Calculated properties

We ran AMSET without the carriers' screening of phonons (r2SCAN's bands fitted to HSE06's, with spin-orbit coupling) on orthorhombic copper aluminum tin sulfide CuAlSnS4 in Imma and found that its ratio of POP to total scattering rate for holes in the pristine crystal at T = 600 K is 93 %, its thermoelectric power factor (PF) anisotropy ratio, best/worst axis, with hole doping optimized for the best axis (AMSET, T = 600 K) is 1.1, its (S²σ)_max for hole doping along the highest-PF axis (AMSET, T = 600 K) is 31.1 μW/(cm K²), its hole conductivity σp from AMSET (10¹⁹ holes/cm³, 600 K) is 13 S/cm and its hole mobility at p = 10¹⁹ cm⁻³ and 600 K (AMSET) is 8 cm²/(V s).